First-principles data

[r²SCAN] SrMgAu2Ga (I-4m2, no. 119), (101) facet, terminated by half a layer of Sr over Mg: electron work function = 2.89 eV
[r²SCAN+rVV10] Cd0.875Ti0.125S (P63mc), random alloy: average cadmium–sulfur nearest-neighbour (NN) separation = 2.54 Å, average titanium–sulfur nearest-neighbour (NN) separation = 2.46 Å
[r²SCAN] Ca4Fe9O17 (C2), (100) surface, ending in 2 O over Ca: electron work function = 4.43 eV
[r²SCAN with HSE06 band edges] argyrodite Cu8SiSe6 (Pmn21, no. 31), vacancy on the copper sublattice, 2a site, fractional coordinates 0, 0.09, 0, growth limit where the defect forms most readily (remark: By its imaginary polar vibration the perfect crystal would distort at 0 K, and these numbers are for the undistorted form): formation energy at the VBM for charge state 0 = 0.48 eV, formation energy at the VBM for charge state -1 = 0.51 eV
[r²SCAN with HSE06 band edges] CsNbB2O6 (Pmn21, no. 31), vacancy on the boron sublattice: no. of unpaired electrons for defect charge +3 = 2, no. of unpaired electrons for defect charge +2 = 1, no. of unpaired electrons for defect charge +1 = 0.00, no. of unpaired electrons for defect charge -1 = 0.00, no. of unpaired electrons for defect charge -3 = 0.00
[r²SCAN] CoPt7 (Fm-3m, no. 225), (111) facet, terminated by CoPt3 over 4 Pt and, on the other side, terminated by 4 Pt over CoPt3: average surface energy = 1.70 J m-2, average tensile surface stress (τ11 + τ22)/2 = 4.6 N/m
[HSE] defect chalcopyrite CdAl2Te4, tellurium antisite on the cadmium site (remark: further charges may be stable): charge-state transition level (+2/+1) referenced to the VBM = 0.20 eV, charge-state transition level (+2/+1) under the CBM = 2.37 eV, charge-state transition level (+1/0) referenced to the VBM = 0.59 eV, charge-state transition level (+1/0) under the CBM = 1.98 eV, charge-state transition level (0/-2) referenced to the VBM = 1.63 eV, charge-state transition level (0/-2) under the CBM = 0.94 eV
[r²SCAN with HSE06 band edges] SrSi7N10 (Pc, no. 7), substitutional terbium on the strontium site, defect formation energy minimized over growth conditions: formation energy at the VBM for charge state +1 = -1.28 eV, formation energy at the VBM for charge state 0 = 2.73 eV, formation energy at the VBM for charge state -1 = 7.20 eV, formation energy at the VBM for charge state -2 = 11.75 eV, formation energy at the VBM for charge state -3 = 16.31 eV
[r²SCAN+rVV10 with HSE06 band edges] Ag2MgSiTe4 (I-42m, no. 121), substitutional aluminum on the silicon site, defect formation energy minimized over growth conditions: defect formation energy at mid-gap = 0.01 eV
[r²SCAN+rVV10] Sn2(BF4)F3 (Pnma, no. 62): distance to the convex hull = 0.0 meV/atom, E_coh per atom = 4.68 eV atom⁻¹, density ρ = 4.15 g/cm3, formation energy with SOC = -2.726 eV atom⁻¹
[r²SCAN] La4MnOS6 (P63mc), (11-20) surface, ending in S over LaS and La2MnOS2: site-projected magnetic moment of the outermost Mn atoms = 4.14 Bohr magnetons
[r²SCAN with HSE06 band edges] Rb4ThMo4O16 (C2/c, no. 15), vacancy on the rubidium sublattice, Wyck. 8f, x/a = 0.23, y/b = 0.25, z/c = 0.65: zero-phonon energy for electron capture at a centre of charge 0 = 3.74 eV, reorganisation energy λ for electron capture by a centre of charge 0 = 1.78 eV, average phonon energy for electron capture in charge state 0 = 51 meV, classical electron capture barrier for charge state 0 = 0.54 eV, emission peak energy for radiative electron capture in charge state 0 = 1.96 eV, full width at half maximum of the emission band at 300 K for electron capture at charge 0 = 0.82 eV
[HSE] monoclinic ZrO2 (P21/c), La on Zr's site next to Y on Zr's site (remark: the host may rearrange around La_Zr–Y_Zr(+2); shallow levels aren't counted): highest stable q = 2 e
[r²SCAN with HSE06 band edges] SrTiO3 (Imma), Ni on Ti's site (remark: further charges may be stable; By its imaginary polar vibration the perfect crystal would distort at 0 K, and these numbers are for the undistorted form): full width at half maximum of the emission band at 300 K for electron capture at charge 0 = 0.67 eV
[r²SCAN] MgHfRhIn (P4mm, no. 99), (101) facet, terminated by Mg over In and, on the other side, terminated by Rh over Hf: average surface energy = 1.47 J m-2, average tensile surface stress (τ11 + τ22)/2 = 1.1 N/m
[HSE] Cd4TeSe3 (Pmm2, no. 25), vacancy on the cadmium sublattice, site at 0 0 0, multiplicity 1, Wyckoff letter a: charge-state transition level (+2/0) referenced to the VBM = 0.32 eV, charge-state transition level (+2/0) under the CBM = 0.96 eV, charge-state transition level (0/-1) referenced to the VBM = 0.66 eV, charge-state transition level (0/-1) under the CBM = 0.62 eV, charge-state transition level (-1/-2) referenced to the VBM = 0.70 eV, charge-state transition level (-1/-2) under the CBM = 0.58 eV
[r²SCAN] epsilon-Fe5Al8, (110) facet, terminated by Al over Fe3Al2: electron work function = 4.37 eV
[r²SCAN with HSE06 band edges] Cu2InGaO4 (P-3m1, no. 164), indium antisite on the copper site (remark: further charges may be stable): full width at half maximum of the emission band at 300 K for electron capture at charge +2 = 0.34 eV
[r²SCAN] BaNi2Ge2 (Pnma), dilute Ga solute (remark: it replaces Ge): dissolution enthalpy under solute-saturated conditions = 0.12 eV, relaxation volume ΔV_rel = 2.7 Å³ per solute atom
[r²SCAN] YbCd (Pm-3m), (111) surface, ending in Cd over Yb: electron work function = 3.39 eV
[r²SCAN with HSE06 band edges] ZnAu2F8 (P21/c), Au on Zn's site, in the growth that favours it most: formation energy at the VBM for charge state +1 = -1.06 eV, formation energy at the VBM for charge state 0 = 0.26 eV, formation energy at the VBM for charge state -1 = 3.46 eV
[r²SCAN with HSE06 band edges] delafossite AgAlO2 (R-3m), interstitial Al (remark: further charges may be stable): zero-phonon energy for electron capture at a centre of charge +2 = 1.65 eV, reorganisation energy λ for electron capture by a centre of charge +2 = 0.46 eV, average phonon energy for electron capture in charge state +2 = 49 meV, classical electron capture barrier for charge state +2 = 0.78 eV, emission peak energy for radiative electron capture in charge state +2 = 1.20 eV, full width at half maximum of the emission band at 300 K for electron capture at charge +2 = 0.41 eV
[HSE] Ge4As2Te7 (R-3m, no. 166), (0001) facet, terminated by Te over As, from the bulk band edges: electron affinity = 4.04 eV
[r²SCAN] Zr2NiP (P21/m, no. 11), (001) facet, terminated by Zr over P: specific surface energy = 2.28 J m-2
[r²SCAN with HSE06 band edges] M-type holmium tantalate, substitutional fluorine on the oxygen site, Wyck. 8f, x/a = 0.16, y/b = 0.29, z/c = 0.66: no. of unpaired electrons for defect charge +1 = 0.00, no. of unpaired electrons for defect charge 0 = 1, no. of unpaired electrons for defect charge -1 = 0.00
[r²SCAN] Ba3YIr2O9 (P63/mmc, no. 194), (10-11) facet, terminated by BaO over Y: electron work function = 1.98 eV
[r²SCAN+rVV10 with HSE06 band edges] W2MoSe6 (P-6m2, no. 187), selenium antisite on the tungsten site: no. of unpaired electrons for defect charge 0 = 0.00, no. of unpaired electrons for defect charge -1 = 1, no. of unpaired electrons for defect charge -2 = 0.00
[HSE] sapphire (aluminum oxide), substitutional tantalum on the aluminum site: zero-phonon transition energy for hole capture by the q = +1 defect = 4.37 eV, structural relaxation energy after a defect of charge +1 captures a hole = 1.18 eV, mean phonon energy ħω for hole capture at q = +1 = 94 meV, lower bound to the Huang-Rhys S factor for hole capture at a centre in charge state +1 = 12.6, classical barrier height Eb for nonradiative h⁺ capture at q = +1 = 2.15 eV, emission peak energy for radiative hole capture in charge state +1 = 3.18 eV
[r²SCAN] FeB-type manganese monoboride (Pnma, no. 62), (001) facet, terminated by MnB over MnB: specific surface energy = 3.02 J m-2
[r²SCAN with HSE06 band edges] Y3ScO6 (Cmc21, no. 36), oxygen self-interstitial: charge-state transition level (+2/+1) referenced to the VBM = 0.49 eV, charge-state transition level (+2/+1) under the CBM = 4.90 eV, charge-state transition level (+1/0) referenced to the VBM = 0.99 eV, charge-state transition level (+1/0) under the CBM = 4.40 eV, charge-state transition level (0/-1) referenced to the VBM = 1.88 eV, charge-state transition level (0/-1) under the CBM = 3.51 eV
[r²SCAN+rVV10] C12H12CdN12 (P-1, no. 2), (101) facet, terminated by half a layer of N over C, half a layer of N and C, from the bulk band edges: ionization energy = 6.61 eV
[HSE] rutile titanium dioxide, vacancy on the oxygen sublattice neighboring a vacancy on the titanium sublattice (remark: sensitive to the host's soft mode): E_bind (energy released on pairing) for Fermi level in the middle of the gap = 0.98 eV, E_bind (energy released on pairing) for Fermi level at the host's own trapped electron's level = 0.60 eV